Computed values

Crystal	Space group	Method	Remark	Energy of mixing from BiGa2AlN4 and ScGa2AlN4 in the Ama2 structure [meV/atom]
ScBiGa4Al2N8	Pm	WC	doubtful: it includes the strain energy of another functional's geometry	10.85